We ran r2SCAN+rVV10 on the (010) Na2InGaGe4N8 surface (P1) and found that its semilocal electron affinity is 3.23 eV and its semilocal ionisation energy is 5.14 eV.
When the (11-1) surface plane of cesium lutetium hydride (Cs3LuH6) (P2_1/c) is calculated with r2SCAN meta-GGA (remark: about 1.1 eV more on a face of like energy), the semilocal electron affinity is 0.53 eV and the semilocal ionisation energy is 3.72 eV.
When the (100) CsRbLiGaAs2 surface (Pbcm) is calculated with r2SCAN+rVV10 (remark: about 0.4 eV more on a face of like energy), the semilocal electron affinity is 0.12 eV and the semilocal ionisation energy is 1.21 eV.
When the (001) surface plane of radium cadmium oxide (Ra2CdO3) (Pnma) is calculated with r2SCAN+rVV10 (remark: from the mean of two faces 1.0 eV apart), the semilocal electron affinity is 1.90 eV and the semilocal ionisation energy is 3.79 eV.